Calculated properties

With DFT-HSE06, we obtain for Cu2Al2SeS3 (space group C2) a formation energy of -0.94 eV per atom.